HSE06 run on β-silicon nitride, complex formed by a missing nitrogen atom and a carbon-on-silicon substitution, most stable geometry for each charge state (remark: the supercell may bias an open shell's anisotropy; not checked against measurements) finished: thermodynamic transition level ε(+1/0) relative to the valence band maximum at a hydrostatic volumetric strain of -1.5% = 3.108 eV, thermodynamic transition level ε(+1/0) relative to the valence band maximum at a hydrostatic volumetric strain of +1.5% = 3.102 eV, thermodynamic transition level ε(+1/0) relative to the valence band maximum under -2% biaxial strain in the (001) plane = 3.056 eV, thermodynamic transition level ε(+1/0) relative to the valence band maximum under +2% biaxial strain in the (001) plane = 3.145 eV, (+1/0) charge transition level above the VBM at -1% strain under uniaxial stress along [100], most favorable defect orientation = 3.075 eV, (+1/0) charge transition level above the VBM at +1% strain under uniaxial stress along [100], most favorable defect orientation = 3.095 eV
HSE06 run on HZO (HfZrO4) in Pc, copper-on-hafnium substitution, atomically ordered alloy, global-minimum geometry for each charge state q (remark: the supercell may bias an open shell's anisotropy; not checked against measurements) finished: thermodynamic transition level ε(-1/-2) relative to the valence band maximum at a hydrostatic volumetric strain of -1.5% = 1.480 eV, thermodynamic transition level ε(-1/-2) relative to the valence band maximum at a hydrostatic volumetric strain of +1.5% = 1.371 eV, thermodynamic transition level ε(-1/-2) relative to the valence band maximum under -2% biaxial strain in the (001) plane = 1.445 eV, thermodynamic transition level ε(-1/-2) relative to the valence band maximum under +2% biaxial strain in the (001) plane = 1.404 eV, Fermi level above EV at which the stable charge state changes between -1 and -2, at -1% strain under uniaxial stress along [100] = 1.409 eV, Fermi level above EV at which the stable charge state changes between -1 and -2, at +1% strain under uniaxial stress along [100] = 1.440 eV
HSE06 run on cubic Y2O3 in Ia-3, F on O's site next to N on O's site, in its lowest form at each charge (remark: the supercell may bias an open shell's anisotropy; its two charges lie on unlike sites or axes; not checked against measurements) finished: thermodynamic transition level ε(+1/0) relative to the valence band maximum at a hydrostatic volumetric strain of -1.5% = 2.124 eV, thermodynamic transition level ε(+1/0) relative to the valence band maximum at a hydrostatic volumetric strain of +1.5% = 2.129 eV, (+1/0) transition level above the valence band maximum under -2% biaxial (001) in-plane strain, for the lowest-energy orientation = 2.140 eV, (+1/0) transition level above the valence band maximum under +2% biaxial (001) in-plane strain, for the lowest-energy orientation = 2.115 eV, (+1/0) charge transition level above the VBM at -1% strain under uniaxial stress along [110], most favorable defect orientation = 2.121 eV, (+1/0) charge transition level above the VBM at +1% strain under uniaxial stress along [110], most favorable defect orientation = 2.126 eV
HSE06 run on beta-gallium oxide, complex formed by interstitial oxygen and interstitial oxygen, most stable geometry for each charge state (remark: not checked against measurements) finished: thermodynamic transition level ε(+2/0) relative to the valence band maximum at a hydrostatic volumetric strain of -1.5% = 1.367 eV, thermodynamic transition level ε(+2/0) relative to the valence band maximum at a hydrostatic volumetric strain of +1.5% = 1.327 eV, thermodynamic transition level ε(+2/0) relative to the valence band maximum under -2% biaxial strain in the (001) plane = 1.187 eV, thermodynamic transition level ε(+2/0) relative to the valence band maximum under +2% biaxial strain in the (001) plane = 1.410 eV, Fermi level above EV at which the stable charge state changes between +2 and 0, at -1% strain under uniaxial stress along [100] = 1.323 eV, Fermi level above EV at which the stable charge state changes between +2 and 0, at +1% strain under uniaxial stress along [100] = 1.369 eV